{"compound": "second TS of F⁻-induced Si–O bond scission in aqueous Si(OH)2F-OSiH3 (a molecular model of SiO2)", "system": "no further explicit waters, etchant at 1 mol/L, associative path; at this point: Si-O breaks", "method": "ωB97M-V/SMD//B3LYP-D4", "Si-O Wiberg bond order (bond to the leaving group)": 0.11, "net atomic charge of the silicon centre from intrinsic atomic orbitals [e]": 2.04, "q_IAO(leaving O) [e]": -1.13}
{"compound": "dissociation of adsorbed Rh(CH2CHCH2) into adsorbed Rh(CH2CHCH) and H on Rh(100)", "method": "optB88-vdW//rev-vdW-DF2", "remark": "this method puts whole depositions too far uphill", "reaction energy E_rxn, non-interacting separate adsorbates [eV]": -0.05}
{"compound": "reaction Ru(EtCp)2* → Ru(cyclo[C(CH2CH3)CCHCHCH])(EtCp)* + H* on Ru(10-15) precovered with 5.9 CO per nm²", "system": "supercell area of 1.69 nm²", "method": "r2SCAN+rVV10//rev-vdW-DF2", "remark": "the same calculation in rev-vdW-DF2 missed its lab check on clean surfaces' barriers; the barrier may be too low, as DFT didn't follow the whole path; any barrier to entering the layer is left out", "apparent activation barrier, referenced to the gas-phase reactant [eV]": -3.26}
{"compound": "Ni3Al", "space_group": "Pm-3m", "system": "interstitial He, most stable site, He next to 6 Ni, He taken from He gas", "method": "RPBE on rescaled r2SCAN geometries", "remark": "not checked against measurements; run without spin, though r2SCAN would give the crystal moments", "dissolution energy neglecting zero-point vibrations [eV]": 4.32, "E_sol incl. r2SCAN ZPE [eV]": 4.38}
{"compound": "monoclinic HfO2", "space_group": "P21/c", "system": "Ba on Hf's site next to Ti on Hf's site, charge -1, spin 1/2, about C1 symmetry, nucleus: Ti with 6 O at 1.85 to 2.18 Å, part of the defect, 2.97 Å from the atom with the most spin", "method": "hybrid DFT (HSE06)", "remark": "transition-metal guests' couplings missed their lab check; this charge is never the stable one", "⁴⁷Ti hyperfine matrix eigenvalue with the smallest absolute value [MHz]": 2.03, "⁴⁷Ti principal hyperfine coupling constant (intermediate in magnitude) [MHz]": 2.51, "principal titanium-47 hyperfine parameter of greatest magnitude [MHz]": 3.05, "core-polarization (CP) term of the ⁴⁷Ti contact hyperfine interaction [MHz]": -0.36}
{"compound": "amorphous In2O3", "system": "O atom (bonded to 4 In; 3.50 Å from the defect) at interstitial H (charge +1; as a hydroxyl; nearest metals In at 2.7 Å, In at 2.7 Å, In at 2.7 Å, In at 3.2 Å and In at 3.8 Å)", "method": "DFT (r2SCAN)", "remark": "not checked against measurements; a learned potential made the glass; the structure isn't a minimum in HSE06; without the cell's charged background, about 0.2 eV higher per unit of positive charge; with the core hole its sign may differ", "initial-state O 1s core-level shift (CLS) from the mean O binding energy in the defect-free film [eV]": 0.05, "initial-state O 1s core-level binding energy shift relative to the same atom in the defect-free structure [eV]": 0.07}
{"compound": "added Na atom in a-MoN", "system": "optimized from starting points in the largest free-volume pockets, avg. over sites", "method": "PBEsol on r2SCAN geometries", "remark": "the same calculation in r2SCAN missed its lab check; a learned potential made the glass; some hops end in hardly any well; the glass settled further at some sites; single hops understate the barrier to diffusion", "minimum single-hop barrier [eV]": 1.12, "transition-state solution energy for the easiest hop, relative to bulk sodium [eV]": 1.27}
{"compound": "polar orthorhombic (Pca21) HfO2 with La on 6.25% of the cation sites and compensating vacancies on 1.56% of the O sites", "system": "(111) film at +1% biaxial strain, one quasi-random Hf30La2O63 cell, uniform polarization reversal through the tetragonal structure", "method": "r2SCAN+rVV10", "mean anion displacement relative to the cations [Å]": 0.511, "anion effective charge Z_eff averaged over its displacement [e]": -1.93}
{"compound": "amorphous Na2Si2O5", "system": "reaction Si-O + HF → Si-F + H-O of one molecule with one Si-O bond, mean over 3 typical bonds", "method": "PBE0-D3(BJ) on r2SCAN+rVV10 geometries", "remark": "barely checked against measurements; a learned potential made the glass; probably about 0.2 eV too low, to judge by coupled cluster on molecules; the search is unsure in glasses with a metal; includes the molecule's move from another atom, where it may react more easily; at some sites a higher saddle may lie on the way", "energy barrier relative to the most stable pre-reaction complex at the bond [eV]": 1.53}
{"compound": "wurtzite AlN", "system": "Zr replacing Al, charge 0, spin 1/2, about Cs symmetry, nucleus: Al with 4 N at 1.85 to 1.90 Å, 3.25 Å from the atom with the most spin, mean of 2 alike", "method": "hybrid DFT (HSE06)", "remark": "the isotropic part lacks core polarization", "isotropic ²⁷Al HFCC [MHz]": 5.31, "axial part b of the aluminum-27 hyperfine interaction (A∥ = A_iso + 2b) [MHz]": 0.73}
{"compound": "non-crystalline In-Zn oxide of metal composition In:Zn = 5:1", "system": "Zn atom (bonded to 5 O; 3.18 Å from the defect) at an O vacancy (charge +2; the missing O was bonded to 3 In and 1 Zn; nearest metals Zn at 1.3 Å, In at 2.3 Å, In at 2.4 Å, In at 2.9 Å and Zn at 3.2 Å)", "method": "HSE06 on r2SCAN geometries", "remark": "such values missed their lab check; a learned potential made the glass; includes a lasting rearrangement of the glass", "zinc-67 quadrupolar coupling C_Q [MHz]": 13.3}
{"compound": "non-crystalline Ga-Zn oxide of metal composition Ga:Zn = 2:1", "system": "O atom (bonded to 3 Ga; 2.84 Å from the defect) at an O vacancy (charge 0; the missing O was bonded to 2 Ga and 1 Zn; nearest metals Ga at 1.5 Å, Ga at 1.6 Å, Zn at 3.3 Å, Ga at 3.3 Å and Ga at 3.5 Å)", "method": "DFT (r2SCAN)", "remark": "not checked against measurements; a learned potential made the glass; with the core hole its sign may differ", "initial-state O 1s core-level shift (CLS) from the mean O binding energy in the defect-free film [eV]": 0.29, "initial-state O 1s core-level binding energy shift relative to the same atom in the defect-free structure [eV]": -0.13}
{"compound": "non-crystalline Ga-Zn oxide of metal composition Ga:Zn = 1:1", "system": "O atom (bonded to 3 Ga and 1 Zn; to 3 Ga without the defect; 2.82 Å from the defect) at interstitial H (charge -1; as H on metal; nearest metals Zn at 1.6 Å, Zn at 2.2 Å, Zn at 2.4 Å, Zn at 2.8 Å and Ga at 2.8 Å)", "method": "DFT (r2SCAN)", "remark": "such values missed their lab check; a learned potential made the glass; usually not the lowest form at this charge; includes a lasting rearrangement of the glass", "electric quadrupole coupling constant C_Q of the O-17 nucleus [MHz]": 2.99, "asymmetry parameter of the nuclear quadrupole interaction": 0.87}
{"compound": "anatase-phase TiO2 (space group I41/amd) with 3.12% of the Ti atoms replaced by Sb (9.1×10²⁰ cm⁻³)", "system": "periodic charge-neutral doping, pristine r2SCAN lattice constants, SOC not included", "method": "TASK on r2SCAN geometries", "remark": "not checked against measurements", "Fermi-surface band velocity as a fraction of the undoped band's, corrected for folding by the dopant superlattice": 0.96, "spectral weight of the unfolded band at the Fermi surface [%]": 94, "relative Sb weight in the band's Fermi-surface states [%]": 0.1, "host band weight on the substitution site before doping (at the Fermi surface) [%]": 3.0}
{"compound": "interstitial H near the interface of SiO2 on GaN(1-100)", "system": "0.9 Å into the amorphous SiO2 from interface 2, bonded to 1 O at charge +1, bonded to 1 Si at charge -1", "method": "hybrid DFT (HSE06)", "remark": "one site in one model; its depth differs with its charge", "total spin magnetisation in charge state -1 [Bohr magnetons]": 0.00, "shortest bond length of the H atom, to Si, charge state -1 [Å]": 1.468, "intrinsic atomic orbital charge, H atom, q = -1 [e]": -0.19}
{"compound": "added Au atom in a-Si3N4", "system": "charge 0 e, most stable site in each amorphous cell, cell-averaged", "method": "DFT (r2SCAN)", "remark": "not checked against measurements; a learned potential made the glass; the guest binds to a flaw of the glass in some cells", "solution energy with bulk gold as the reference state [eV]": 2.35, "insertion energy relative to an isolated Au atom [eV]": -1.08}
{"compound": "amorphous 3:2:1 indium-gallium-zinc oxide", "system": "Ga atom (neighbours O at 1.82, 1.88 and 1.94 Å; H at 1.51 Å; nearest metal Zn at 2.76 Å; 1.51 Å from the defect) at an O vacancy holding two H (charge 0; as two H on metals; the missing O was bonded to 1 In and 2 Ga; nearest metals Ga at 2.1 Å, In at 2.1 Å, Ga at 2.4 Å, Ga at 3.2 Å and In at 3.7 Å)", "method": "HSE06 on r2SCAN geometries", "remark": "such values missed their lab check; a learned potential made the glass", "⁷¹Ga QCC (C_Q) [MHz]": -38.8, "asymmetry parameter of the nuclear quadrupole interaction": 0.74}
{"compound": "InN", "space_group": "P63mc", "system": "WZ, [2-1-10] tension, other σ_ij = 0", "method": "DFT (r2SCAN)", "dilatation at 15% applied strain in tension [%]": 2.5, "dilatation at 17.5% applied strain in tension [%]": 2.1, "dilatation at 18.7% applied strain in tension [%]": 1.1, "dilatation at 20% applied strain in tension [%]": 0.1}
{"compound": "B at the bcc W Σ13 (431)[-111] symmetric tilt boundary", "system": "area per solute atom of 1.02 nm²", "method": "RPBE", "remark": "the same calculation in r2SCAN missed its lab check", "lowest segregation energy, referenced to an interstitial site in bulk W (negative values favour segregation) [eV]": -2.99}
{"compound": "O vacancy in the vicinity of the a-SiO2/a-La2O3 interface", "system": "interface 1, depth 4.1 Å into a-La2O3, 4 lanthanum neighbors", "method": "hybrid DFT (HSE06)", "remark": "one site in one model; a nearby site is lower; a lower state of another sort isn't counted; a lower structure may be missing; this method missed its lab check", "thermodynamic transition level ε(+2/+1) relative to the valence band maximum of amorphous La2O3 [eV]": 3.28, "(+2/+1) charge transition level below the CBM of amorphous La2O3 [eV]": 1.45, "thermodynamic transition level ε(+2/+1) relative to the valence band maximum of amorphous SiO2 [eV]": 5.40, "(+2/+1) charge transition level below the CBM of amorphous SiO2 [eV]": 2.07}
{"compound": "amorphous SiO2 surface model (OH coverage = 4.1 nm⁻²)", "system": "band of the bend of OH bonded to Si (mixed with the Si-O stretch of OH bonded to Si; motion of the slab's own bonds; the highest in wavenumber of 3 such; 2 modes per cell) at the reacting site before the step O-H* + O-Si(nPr)Cl2* → (O)2Si(nPr)Cl* + HCl (earlier: Si(nPr)Cl3 binds at O-H and loses Cl as HCl), 1.5 nm² surface cell", "method": "rev-vdW-DF2", "remark": "such values missed their lab check in r2SCAN+rVV10; one small patch, and a learned potential made the glass", "intensity-weighted mean harmonic frequency [cm⁻¹]": 1026}
{"compound": "a-As2Se3", "system": "reaction Se-Se + HF → Se-F + H-Se of one molecule with one Se-Se bond, at one 2.35 Å bond picked for a low transition state, for a low product and as typical, with the attacked Se bonded to 1 Se and 1 As, and the leaving Se to 1 Se and 1 As at an angle of 101° to the bond", "method": "r2SCAN+rVV10", "remark": "barely checked against measurements; a learned potential made the glass; other bonds change too; probably about 0.2 eV too low, to judge by coupled cluster on molecules; the highest of 2 saddles; the attacked bond doesn't fully break", "reaction barrier measured from the free molecule and the empty glass [eV]": 1.63, "energy barrier relative to the most stable pre-reaction complex at the bond [eV]": 1.94}
{"compound": "NiAl", "space_group": "Pm-3m", "system": "Cu replacing Ni, CsCl-type structure, 108-site supercell", "method": "DFT (r2SCAN)", "partial charge on copper from Bader analysis [e]": -1.44, "shortest Cu-Al interatomic distance [Å]": 2.51, "Cu off-site displacement [Å]": 0.00, "Cu coordination number (CN)": 8, "relaxation volume [Å3]": 1.8, "one-third of the trace of the elastic dipole tensor [eV]": 2.0}
{"compound": "zirconium-doped Ga2O3 in the α (R-3c) phase (Zr on 3.12% of Ga sites, 1.3×10²¹ Zr atoms per cm³)", "system": "periodic charge-neutral doping, pristine r2SCAN lattice constants, SOC not included", "method": "DFT (r2SCAN)", "remark": "not checked against measurements", "penetration of the Fermi level into the conduction band [eV]": 1.230}